compound, symmetry, theory, shear modulus μ [GPa], Young's modulus [GPa], lateral contraction ratio ν, mass density [g/cm³], K [GPa], universal anisotropy
Zr2PtZn16, R3m, r2SCAN, 64.6, 164, 0.27, 8.46, 118, 0.02